{"compound": "InGaZnO4 (amorphous, low density, 5.53 g/cm³)", "system": "Zn atom (bonded to 4 O; 2.62 Å from the defect) at interstitial H (charge -1; as H on metal; nearest metals Ga at 1.6 Å, In at 2.5 Å, In at 2.5 Å, Zn at 2.6 Å and Ga at 2.6 Å)", "method": "HSE06 on r2SCAN geometries", "remark": "such values missed their lab check; a learned potential made the glass; usually not the lowest form at this charge", "⁶⁷Zn NQCC (C_Q) [MHz]": 36.6}